Calculated properties

With optB88-vdW, we obtain for In4Pd5Ni [C2/m] (remark: doubtful: it includes the strain energy of another functional's geometry) a ΔEf of -0.27 eV/atom.
With DFT-r2SCAN, we obtain for CsIn5S8 [C2/m] a ΔEf of -0.90 eV/atom.
Calculations on As2S2Se [R-3m] with DFT-r2SCAN (remark: doubtful: it includes the strain energy of another functional's geometry) yield a ΔEf of -0.03 eV/atom.
With TM, we obtain for anatase-type zirconia a ΔEf of -3.47 eV/atom. Experiment gives ZrO2 (phase not stated) a formation enthalpy of -1080 kJ/mol (298 K).
Calculations on MnMg4Se4Te [I-4] with BEEF-vdW (remark: doubtful: it includes the strain energy of another functional's geometry) yield a ΔEf of -1.04 eV/atom.
Calculations on ZnMnSrAs [P4/nmm] with DFT-HSE06 (remark: doubtful) yield a ΔEf of -0.51 eV/atom.
Calculations on PbSn3 [I-42d] with DFT-r2SCAN yield a ΔEf of 0.12 eV/atom.
With PET-OMat-S+D3(BJ) (machine-learned potential), we obtain for In2GaAlSb2As2 [Cm] a ΔEf of -0.13 eV/atom.
Calculations on Al2CoGe2 [C2/m] with MACE-MPA-0 (machine-learned potential) yield a ΔEf of -0.17 eV/atom.
With rev-vdW-DF2, we obtain for H3S2 [P1] a ΔEf of -0.14 eV/atom.
Calculations on LiNa2SbTe4 [I-4] with DFT (LDA) yield a ΔEf of -0.45 eV/atom.
With PET-OMat-S (machine-learned potential), we obtain for In3Zn5La2 [P-4m2] a ΔEf of -0.35 eV/atom.
With SevenNet-l3i5 (machine-learned potential), we obtain for ordered Ga0.2Al0.8P0.4As0.6 [R3m] a ΔEf of -0.52 eV/atom.
With MS1, we obtain for ordered HfSn0.5Si0.5O4 [P2/m] (remark: doubtful: it includes the strain energy of another functional's geometry) a ΔEf of -2.83 eV/atom.
Calculations on AlHgZr2 [Amm2] with PET-OMat-S (machine-learned potential) yield a ΔEf of -0.28 eV/atom.
Calculations on PtCoLaSi2 [P4/nmm] (spins ferromagnetic) with OFR2 (remark: doubtful: it includes the strain energy of another functional's geometry) yield a ΔEf of -0.92 eV/atom.
With MACE-MPA-0 (machine-learned potential), we obtain for CuAu6V [P4/mmm] a ΔEf of 0.04 eV/atom.
With rev-vdW-DF2, we obtain for Bi2CuKO2S2 [P-4m2] a ΔEf of -0.73 eV/atom.
Calculations on CuPt4Ir3 [P4/mmm] with DFT-PBEsol yield a ΔEf of 0.06 eV/atom.
Calculations on AgNa2Cl3 [P-3m1] with DFT-PBEsol yield a ΔEf of -1.36 eV/atom.
With DFT-PBEsol, we obtain for Pd4ScCa2Ge3 [P-4m2] a ΔEf of -0.79 eV/atom.
Calculations on PdF2 [Pa-3] with DFT-r2SCAN yield a ΔEf of -1.26 eV/atom. As measured, it has a formation enthalpy of -495 kJ/mol (cubic (fluorite-type)).
With PET-OMAD-S (machine-learned potential), we obtain for Ga2AuBa [Cmcm] a ΔEf of -0.54 eV/atom.
With MS2, we obtain for NbLuN2 [P63/mmc] a ΔEf of -1.58 eV/atom.
Calculations on Ru3WV2Si3 [Amm2] with DFT-r2SCAN yield a ΔEf of -0.41 eV/atom.
Calculations on ordered Mg0.5Cd0.25Zn0.25Te [C2] with DFT (LDA) (remark: doubtful: it includes the strain energy of another functional's geometry) yield a ΔEf of -0.58 eV/atom.
Calculations on KLiTlBi [R3m] with DFT (LDA) yield a ΔEf of -0.36 eV/atom.
With SCAN, we obtain for NaIn2Br3 [C2/m] (C2 order with 50% unlike pairs) (remark: doubtful: it includes the strain energy of another functional's geometry) a ΔEf of -1.15 eV/atom.
Calculations on Ge4P5N3 [R3] with OFR2 yield a ΔEf of 0.19 eV/atom.
Calculations on ScAu2Sn [R-3m] with BEEF-vdW (remark: doubtful: it includes the strain energy of another functional's geometry) yield a ΔEf of -0.50 eV/atom.
Calculations on InGaNAs [Pmm2] with DFT-HSE06 (remark: doubtful: it includes the strain energy of another functional's geometry) yield a ΔEf of -0.10 eV/atom.
With DFT-PBEsol, we obtain for Sn2TaZr3 [P-3m1] a ΔEf of -0.40 eV/atom.